Simulation summary

1. amorphous In-Ga-Zn oxide (In:Ga:Zn = 2:1:1), 18 Ga atoms, defect-free, quenched sample 8: LAK on r2SCAN geometries (remark: such values missed their lab check; a learned potential made the glass) all-site mean magnitude of C_Q (eQV_zz/h) for ⁷¹Ga 17.6 MHz, mean absolute ⁷¹Ga C_Q of the 11 GaO4 sites 18.5 MHz, mean absolute ⁷¹Ga C_Q of the 7 GaO5 sites 16.3 MHz